| Compound | Space group | Theory | Bulk modulus B [GPa] |
|---|---|---|---|
| GdScO3 | P63/mmc | r²SCAN | 161 |
| Mg4Sb2O9 | P-3c1, trigonal | r²SCAN | 156 |
| Pd3PtAl4 | R3, rhombohedral | r²SCAN | 176 |
| LaAgAsF | P4/nmm, tetragonal | r²SCAN | 92 |
| BaLaTe2 | R-3m, rhombohedral | r2SCAN+rVV10 | 45 |
| Ba3Cu2RuO9 | P-3m1, trigonal | r²SCAN | 125 |
| ZrRhSi | Pnma | r²SCAN | 192 |
| thulium orthochromite | Pnma, orthorhombic | r2SCAN+U | 215 |
| Sc2HfCo3 | P4/mmm, tetragonal | r²SCAN | 118 |
| SrCoIn5 | P4/mmm, tetragonal | r²SCAN | 52 |
| ordered ZnGeAs0.5P1.5 | C2, monoclinic | r²SCAN | 81 |
| La6In2NF | Fm-3m | r2SCAN+rVV10 | 64 |
| LaY2Pd2Al7 | R-3m, rhombohedral | r²SCAN | 96 |
| Ba2LaF6 | Immm, orthorhombic | r²SCAN | 68 |
| CaLa2Ni6 | P6/mmm, hexagonal | r²SCAN | 89 |
| Ca2Pd2Zn3 | C2/m, monoclinic | r²SCAN | 60 |